Task: estimate the DFT-r2SCAN result for trigonal Ti2C [P-3m1].
Answer: volume per atom 13.3 Å³/atom

Q: What does DFT-PBEsol give for monoclinic ordered Mg0.25Cd0.5Hg0.25S0.25Se0.75 [Pm]?
A: The volume per atom is 26.9 Å³/atom.

Task: estimate the DFT-HSE06 result for tetragonal LiZrPdGa [I-4m2].
Answer: theoretical band gap 1.12 eV

Q: What does revM06 give for Ba3ZnN2O [P4/mmm]?
A: The theoretical band gap is 2.72 eV.

Q: What does BEEF-vdW give for trigonal InAl3N3As [P3m1]?
A: The volume per atom is 14.7 Å³/atom.

Q: What does DFT-PBEsol give for tetragonal ordered Na0.5Li0.5H [P4/mmm]?
A: The bulk elastic modulus is 29 GPa.

Q: What does DFT-HSE06 give for cubic Zr4C3O [Pm-3m]?
A: The volume per atom is 12.6 Å³/atom.

Q: What does PET-OMat-S (machine-learned potential) give for monoclinic InAuAs2 [P2/m]?
A: The formation energy from the elements is -0.08 eV per atom.